Relaxed structures from a DFT study of atomic O adsorbed on Al-terminated RuAl(100) precovered with 11.2 CO per nm²

They can include metastable forms and reference structures, such as a clean host or a free molecule. Learned potentials proposed many of the starting structures, and made any amorphous part.

A slab (Al48C12O13Ru36), relaxed in rev-vdW-DF2 with the first 48 atoms held:
109
Lattice="10.7907 0 0 -4.1503 9.9606 0 0 0 25" pbc="T T F"
Al 0 0 6
Al 4.15 0.83 6
Al 8.3 1.66 6
Al 1.66 2.49 6
Al 5.81 3.32 6
Al -0.83 4.15 6
Al 3.32 4.98 6
Al 7.471 5.81 6
Al 0.83 6.64 6
Al 4.98 7.471 6
Al -1.66 8.3 6
Al 2.49 9.131 6
Ru 2.075 0.415 7.496
Ru 6.225 1.245 7.496
Ru -0.415 2.075 7.496
Ru 3.735 2.905 7.496
Ru 7.886 3.735 7.496
Ru 1.245 4.565 7.496
Ru 5.395 5.395 7.496
Ru -1.245 6.225 7.496
Ru 2.905 7.056 7.496
Ru 7.055 7.886 7.496
Ru 0.415 8.716 7.496
Ru 4.565 9.546 7.496
Al 0 0 8.993
Al 4.15 0.83 8.993
Al 8.3 1.66 8.993
Al 1.66 2.49 8.993
Al 5.81 3.32 8.993
Al -0.83 4.15 8.993
Al 3.32 4.98 8.993
Al 7.471 5.81 8.993
Al 0.83 6.64 8.993
Al 4.98 7.471 8.993
Al -1.66 8.3 8.993
Al 2.49 9.131 8.993
Ru 2.075 0.415 10.489
Ru 6.225 1.245 10.489
Ru -0.415 2.075 10.489
Ru 3.735 2.905 10.489
Ru 7.886 3.735 10.489
Ru 1.245 4.565 10.489
Ru 5.395 5.395 10.489
Ru -1.245 6.225 10.489
Ru 2.905 7.056 10.489
Ru 7.055 7.886 10.489
Ru 0.415 8.716 10.489
Ru 4.565 9.546 10.489
Al 0.02 0.012 11.964
Al 4.171 0.807 11.984
Al 8.302 1.662 11.979
Al 1.639 2.479 11.966
Al 5.835 3.313 11.961
Al -0.827 4.155 11.98
Al 3.303 5.033 11.95
Al 7.485 5.806 11.969
Al 0.826 6.65 12.002
Al 4.956 7.47 11.962
Al -1.646 8.301 11.989
Al 2.471 9.129 11.994
Ru 3.723 2.966 13.379
Ru 2.102 0.412 13.462
Ru 6.218 1.23 13.532
Ru -0.376 2.082 13.535
Ru 7.888 3.728 13.489
Ru 1.259 4.54 13.495
Ru 5.386 5.401 13.469
Ru -1.235 6.233 13.531
Ru 2.884 7.079 13.542
Ru 7.027 7.873 13.468
Ru 4.59 9.552 13.46
Ru 0.399 8.747 13.972
Al 8.321 1.67 14.838
Al 5.801 3.34 14.822
Al 3.338 4.978 14.842
Al 7.446 5.781 14.834
Al 4.993 7.459 14.841
Al 6.606 9.951 14.814
Al 4.093 1.126 14.872
Al -0.837 4.143 14.855
Al 0.866 6.461 14.922
Al -1.868 8.209 14.896
Al 2.708 9.167 14.92
Al 1.671 2.526 14.991
O 2.49 1.023 15.697
C 0.342 8.966 15.801
C 5.504 2.849 16.75
C 0.075 0.231 16.828
C 8.322 1.845 16.843
C 3.638 5.078 16.827
C 7.174 5.408 16.793
C 5.291 7.565 16.824
C -0.924 4.296 16.86
C 1.012 6.443 16.942
C -2.081 8.006 16.92
C 2.909 9.182 16.947
C 1.601 3.018 17.049
O 0.299 9.182 16.974
O 5.358 2.559 17.858
O 7.05 5.224 17.925
O 0.079 0.345 17.971
O 8.297 1.93 17.991
O -1.008 4.395 18.006
O 3.791 5.148 17.968
O 5.43 7.604 17.968
O -2.26 7.838 18.04
O 1.102 6.395 18.086
O 3.061 9.193 18.084
O 1.655 3.074 18.191

A slab (Al48C12O13Ru36), relaxed in rev-vdW-DF2 with the first 48 atoms held:
109
Lattice="10.7907 0 0 -4.1503 9.9606 0 0 0 25" pbc="T T F"
Al 0 0 6
Al 4.15 0.83 6
Al 8.3 1.66 6
Al 1.66 2.49 6
Al 5.81 3.32 6
Al -0.83 4.15 6
Al 3.32 4.98 6
Al 7.471 5.81 6
Al 0.83 6.64 6
Al 4.98 7.471 6
Al -1.66 8.3 6
Al 2.49 9.131 6
Ru 2.075 0.415 7.496
Ru 6.225 1.245 7.496
Ru -0.415 2.075 7.496
Ru 3.735 2.905 7.496
Ru 7.886 3.735 7.496
Ru 1.245 4.565 7.496
Ru 5.395 5.395 7.496
Ru -1.245 6.225 7.496
Ru 2.905 7.056 7.496
Ru 7.055 7.886 7.496
Ru 0.415 8.716 7.496
Ru 4.565 9.546 7.496
Al 0 0 8.993
Al 4.15 0.83 8.993
Al 8.3 1.66 8.993
Al 1.66 2.49 8.993
Al 5.81 3.32 8.993
Al -0.83 4.15 8.993
Al 3.32 4.98 8.993
Al 7.471 5.81 8.993
Al 0.83 6.64 8.993
Al 4.98 7.471 8.993
Al -1.66 8.3 8.993
Al 2.49 9.131 8.993
Ru 2.075 0.415 10.489
Ru 6.225 1.245 10.489
Ru -0.415 2.075 10.489
Ru 3.735 2.905 10.489
Ru 7.886 3.735 10.489
Ru 1.245 4.565 10.489
Ru 5.395 5.395 10.489
Ru -1.245 6.225 10.489
Ru 2.905 7.056 10.489
Ru 7.055 7.886 10.489
Ru 0.415 8.716 10.489
Ru 4.565 9.546 10.489
Al 10.782 0.003 11.969
Al 4.17 0.83 11.976
Al 8.3 1.659 11.989
Al 1.652 2.508 11.976
Al 5.817 3.318 11.981
Al -0.823 4.149 11.982
Al 3.316 4.985 11.981
Al 7.474 5.807 11.977
Al 0.83 6.64 11.989
Al 4.976 7.472 11.977
Al -1.654 8.294 11.969
Al 2.487 9.137 11.982
Ru 2.082 0.425 13.39
Ru 6.211 1.246 13.523
Ru -0.391 2.079 13.538
Ru 3.734 2.904 13.495
Ru 7.891 3.733 13.506
Ru 1.251 4.553 13.523
Ru 5.399 5.401 13.502
Ru -1.243 6.218 13.498
Ru 2.901 7.06 13.506
Ru 7.058 7.889 13.511
Ru 0.409 8.739 13.538
Ru 4.557 9.545 13.498
Al -1.66 8.283 14.828
Al 6.624 9.954 14.828
Al 8.297 1.652 14.857
Al 5.807 3.321 14.858
Al -0.827 4.153 14.869
Al 3.321 4.978 14.858
Al 7.477 5.81 14.853
Al 0.824 6.635 14.856
Al 4.978 7.476 14.853
Al 2.491 9.134 14.869
Al 4.122 0.847 14.977
Al 1.687 2.471 14.977
O 2.345 0.819 15.612
C 0.071 0.146 16.856
C 8.2 1.53 16.865
C 5.899 3.483 16.864
C -1.002 4.047 16.872
C 3.426 5.14 16.863
C 7.539 5.955 16.858
C 0.735 6.507 16.865
C 5.103 7.585 16.857
C -1.566 8.427 16.857
C 2.474 8.923 16.872
C 4.547 0.95 17.024
C 1.633 2.9 17.025
O 0.093 0.226 18.001
O 8.136 1.477 18.014
O 5.965 3.567 18.012
O -1.102 4.016 18.02
O 3.473 5.242 18.011
O 7.575 6.017 18.007
O 0.706 6.432 18.014
O 5.154 7.64 18.006
O -1.509 8.481 18.002
O 2.49 8.816 18.019
O 4.578 0.981 18.169
O 1.658 2.935 18.17

A slab (Al48C12O13Ru36), relaxed in rev-vdW-DF2 with the first 48 atoms held:
109
Lattice="10.7907 0 0 -4.1503 9.9606 0 0 0 25" pbc="T T F"
Al 0 0 6
Al 4.15 0.83 6
Al 8.3 1.66 6
Al 1.66 2.49 6
Al 5.81 3.32 6
Al -0.83 4.15 6
Al 3.32 4.98 6
Al 7.471 5.81 6
Al 0.83 6.64 6
Al 4.98 7.471 6
Al -1.66 8.3 6
Al 2.49 9.131 6
Ru 2.075 0.415 7.496
Ru 6.225 1.245 7.496
Ru -0.415 2.075 7.496
Ru 3.735 2.905 7.496
Ru 7.886 3.735 7.496
Ru 1.245 4.565 7.496
Ru 5.395 5.395 7.496
Ru -1.245 6.225 7.496
Ru 2.905 7.056 7.496
Ru 7.055 7.886 7.496
Ru 0.415 8.716 7.496
Ru 4.565 9.546 7.496
Al 0 0 8.993
Al 4.15 0.83 8.993
Al 8.3 1.66 8.993
Al 1.66 2.49 8.993
Al 5.81 3.32 8.993
Al -0.83 4.15 8.993
Al 3.32 4.98 8.993
Al 7.471 5.81 8.993
Al 0.83 6.64 8.993
Al 4.98 7.471 8.993
Al -1.66 8.3 8.993
Al 2.49 9.131 8.993
Ru 2.075 0.415 10.489
Ru 6.225 1.245 10.489
Ru -0.415 2.075 10.489
Ru 3.735 2.905 10.489
Ru 7.886 3.735 10.489
Ru 1.245 4.565 10.489
Ru 5.395 5.395 10.489
Ru -1.245 6.225 10.489
Ru 2.905 7.056 10.489
Ru 7.055 7.886 10.489
Ru 0.415 8.716 10.489
Ru 4.565 9.546 10.489
Al 7.443 5.797 11.948
Al 0.029 0 12.001
Al 4.155 0.826 11.986
Al 8.332 1.649 11.967
Al 1.654 2.486 11.973
Al 5.815 3.318 11.962
Al -0.807 4.095 11.953
Al 3.292 5.001 11.956
Al 0.859 6.673 11.977
Al 4.968 7.482 11.972
Al -1.669 8.33 11.986
Al 2.489 9.126 11.977
Ru -1.233 6.184 13.301
Ru 6.263 1.246 13.488
Ru -0.375 2.063 13.536
Ru 3.718 2.928 13.478
Ru 7.931 3.723 13.501
Ru 1.229 4.584 13.508
Ru 5.335 5.395 13.451
Ru 2.864 7.08 13.524
Ru 7.065 7.843 13.535
Ru 4.583 9.542 13.502
Ru 2.174 0.394 13.691
Ru 0.324 8.75 13.715
Al 5.842 3.37 14.808
Al 7.287 5.675 14.806
Al 4.95 7.461 14.842
Al 8.333 1.655 14.854
Al 1.65 2.56 14.882
Al -0.836 4.225 14.928
Al 3.304 4.995 14.852
Al 2.535 9.147 14.873
Al 6.638 9.931 14.859
Al 4.368 1.148 14.979
Al 0.847 6.601 14.977
Al -1.899 7.656 15.149
C -0.935 9.452 15.13
O -0.906 6.154 15.609
O -1.328 8.931 16.301
C 6.131 3.45 16.803
C 3.455 4.748 16.847
C 7.454 5.997 16.798
C 4.822 7.437 16.85
C 8.419 1.509 16.858
C 1.591 2.46 16.891
C 2.412 9.253 16.879
C -3.961 9.708 16.877
C 4.307 1.258 16.993
C -0.885 3.975 16.984
C 1.235 6.625 17.038
O 6.279 3.479 17.949
O 7.508 6.165 17.939
O 8.495 1.409 18.004
O 1.556 2.388 18.041
O 3.543 4.65 17.993
O 4.744 7.428 18
O 2.385 9.287 18.031
O -3.913 9.603 18.017
O 4.279 1.293 18.139
O -0.933 3.997 18.128
O 1.29 6.582 18.18

A slab (Al48C12O13Ru36), relaxed in rev-vdW-DF2 with the first 48 atoms held:
109
Lattice="10.7907 0 0 -4.1503 9.9606 0 0 0 25" pbc="T T F"
Al 0 0 6
Al 4.15 0.83 6
Al 8.3 1.66 6
Al 1.66 2.49 6
Al 5.81 3.32 6
Al -0.83 4.15 6
Al 3.32 4.98 6
Al 7.471 5.81 6
Al 0.83 6.64 6
Al 4.98 7.471 6
Al -1.66 8.3 6
Al 2.49 9.131 6
Ru 2.075 0.415 7.496
Ru 6.225 1.245 7.496
Ru -0.415 2.075 7.496
Ru 3.735 2.905 7.496
Ru 7.886 3.735 7.496
Ru 1.245 4.565 7.496
Ru 5.395 5.395 7.496
Ru -1.245 6.225 7.496
Ru 2.905 7.056 7.496
Ru 7.055 7.886 7.496
Ru 0.415 8.716 7.496
Ru 4.565 9.546 7.496
Al 0 0 8.993
Al 4.15 0.83 8.993
Al 8.3 1.66 8.993
Al 1.66 2.49 8.993
Al 5.81 3.32 8.993
Al -0.83 4.15 8.993
Al 3.32 4.98 8.993
Al 7.471 5.81 8.993
Al 0.83 6.64 8.993
Al 4.98 7.471 8.993
Al -1.66 8.3 8.993
Al 2.49 9.131 8.993
Ru 2.075 0.415 10.489
Ru 6.225 1.245 10.489
Ru -0.415 2.075 10.489
Ru 3.735 2.905 10.489
Ru 7.886 3.735 10.489
Ru 1.245 4.565 10.489
Ru 5.395 5.395 10.489
Ru -1.245 6.225 10.489
Ru 2.905 7.056 10.489
Ru 7.055 7.886 10.489
Ru 0.415 8.716 10.489
Ru 4.565 9.546 10.489
Al 4.148 0.842 11.968
Al 8.305 1.654 11.984
Al 1.662 2.499 11.985
Al 5.812 3.313 11.984
Al -0.823 4.148 11.984
Al 3.319 4.977 11.979
Al 7.478 5.811 11.984
Al 0.833 6.62 11.973
Al 4.983 7.473 11.979
Al -1.672 8.298 11.968
Al 2.51 9.135 11.973
Al 6.632 9.956 11.985
Ru 0.419 8.712 13.376
Ru 2.074 0.415 13.521
Ru 6.23 1.216 13.534
Ru -0.408 2.07 13.507
Ru 3.737 2.911 13.502
Ru 7.893 3.73 13.504
Ru 1.248 4.581 13.523
Ru 5.399 5.393 13.504
Ru -1.216 6.232 13.534
Ru 2.9 7.059 13.5
Ru 7.05 7.881 13.502
Ru 4.552 9.537 13.523
Al 4.144 0.842 14.834
Al -1.673 8.302 14.834
Al 8.308 1.654 14.863
Al 1.666 2.503 14.861
Al 5.81 3.312 14.851
Al -0.822 4.146 14.864
Al 3.32 4.987 14.863
Al 7.477 5.814 14.85
Al 4.973 7.468 14.863
Al 6.631 9.95 14.861
Al 0.843 6.68 14.969
Al 2.457 9.104 14.968
O 0.773 8.476 15.595
C 4.185 0.81 16.866
C 8.352 1.679 16.876
C 1.672 2.484 16.875
C 5.873 3.267 16.863
C -0.846 4.12 16.877
C 3.427 4.928 16.873
C 7.511 5.777 16.863
C 5.044 7.409 16.875
C -1.612 8.249 16.866
C -4.115 9.935 16.875
C 0.945 6.339 17.032
C 2.792 9.166 17.034
O 4.206 0.806 18.014
O 8.398 1.705 18.027
O 1.674 2.486 18.027
O 5.901 3.253 18.014
O -0.859 4.077 18.028
O 3.498 4.874 18.023
O 7.518 5.758 18.015
O 5.109 7.371 18.025
O -1.589 8.217 18.013
O -4.102 9.925 18.027
O 0.962 6.38 18.177
O 2.748 9.143 18.178

A slab (Al48C12O12Ru36), relaxed in rev-vdW-DF2 with the first 48 atoms held:
108
Lattice="10.7907 0 0 -4.1503 9.9606 0 0 0 25" pbc="T T F"
Al 0 0 6
Al 4.15 0.83 6
Al 8.3 1.66 6
Al 1.66 2.49 6
Al 5.81 3.32 6
Al -0.83 4.15 6
Al 3.32 4.98 6
Al 7.471 5.81 6
Al 0.83 6.64 6
Al 4.98 7.471 6
Al -1.66 8.3 6
Al 2.49 9.131 6
Ru 2.075 0.415 7.496
Ru 6.225 1.245 7.496
Ru -0.415 2.075 7.496
Ru 3.735 2.905 7.496
Ru 7.886 3.735 7.496
Ru 1.245 4.565 7.496
Ru 5.395 5.395 7.496
Ru -1.245 6.225 7.496
Ru 2.905 7.056 7.496
Ru 7.055 7.886 7.496
Ru 0.415 8.716 7.496
Ru 4.565 9.546 7.496
Al 0 0 8.993
Al 4.15 0.83 8.993
Al 8.3 1.66 8.993
Al 1.66 2.49 8.993
Al 5.81 3.32 8.993
Al -0.83 4.15 8.993
Al 3.32 4.98 8.993
Al 7.471 5.81 8.993
Al 0.83 6.64 8.993
Al 4.98 7.471 8.993
Al -1.66 8.3 8.993
Al 2.49 9.131 8.993
Ru 2.075 0.415 10.489
Ru 6.225 1.245 10.489
Ru -0.415 2.075 10.489
Ru 3.735 2.905 10.489
Ru 7.886 3.735 10.489
Ru 1.245 4.565 10.489
Ru 5.395 5.395 10.489
Ru -1.245 6.225 10.489
Ru 2.905 7.056 10.489
Ru 7.055 7.886 10.489
Ru 0.415 8.716 10.489
Ru 4.565 9.546 10.489
Al 0.015 0.004 11.964
Al 4.154 0.808 11.979
Al 8.305 1.661 11.971
Al 1.644 2.471 11.962
Al 5.831 3.318 11.963
Al -0.833 4.157 11.981
Al 3.307 5.031 11.955
Al 7.48 5.805 11.976
Al 0.825 6.651 12.001
Al 4.956 7.463 11.97
Al -1.639 8.297 11.996
Al 2.474 9.126 11.996
Ru 3.719 2.978 13.401
Ru 2.081 0.393 13.517
Ru 6.232 1.233 13.508
Ru -0.403 2.068 13.498
Ru 7.888 3.727 13.493
Ru 1.253 4.544 13.491
Ru 5.382 5.391 13.491
Ru -1.233 6.238 13.543
Ru 2.876 7.08 13.545
Ru 7.027 7.871 13.461
Ru 4.597 9.548 13.474
Ru 0.404 8.739 13.989
Al 4.101 1.111 14.765
Al 8.318 1.669 14.844
Al 1.659 2.487 14.842
Al 5.811 3.331 14.834
Al -0.834 4.13 14.849
Al 7.45 5.785 14.839
Al 4.996 7.455 14.846
Al 10.784 0.001 14.852
Al 3.328 4.992 14.852
Al 0.859 6.466 14.934
Al -1.883 8.229 14.922
Al 2.707 9.166 14.923
C 0.319 9.069 15.798
C 8.22 1.831 16.844
C 2.05 2.333 16.815
C 5.446 2.946 16.779
C -0.613 4.008 16.848
C 7.424 5.358 16.808
C 5.276 7.397 16.838
C 10.696 0.159 16.855
C 3.375 5.034 16.864
C -2.104 8.065 16.936
C 2.897 9.103 16.948
O 0.226 9.453 16.932
C 0.835 6.548 16.956
O 2.227 2.215 17.947
O 5.307 2.724 17.903
O 7.417 5.143 17.941
O 10.669 0.245 18.004
O 8.161 1.921 17.991
O -0.516 3.923 17.993
O 3.415 5.071 18.015
O 5.405 7.36 17.983
O 0.83 6.567 18.105
O -2.279 7.953 18.066
O 3.049 9.072 18.085
